DFT results

With PBE0-D3(BJ)//ωB97X-D3(BJ), we obtain for the gas-phase dissociative electron attachment e⁻ + ZrCl3(OtBu) → ZrCl3⁻ + OtBu (remark: not checked against measurements; a ground state's spin is unsure) a thermochemical threshold energy at 0 K of 3.73 eV.